Formula & Space group & Case & Functional & Remark & Result \\
\hline
Cu₃Al intermetallic & P4/mmm, tetragonal & uniaxial [001] strain of -4.5% & DFT-PBE & - & density of states within about 0.2 eV of the Fermi level 0.301 states/eV per atom; mean Fermi velocity 9.923 10⁵ m/s \\
W7Nb & P-4m2 & +1.6% uniaxial strain along [100], other dimensions held & LAK & doubtful & density of states within about 0.2 eV of the Fermi level 0.468 states/eV per atom \\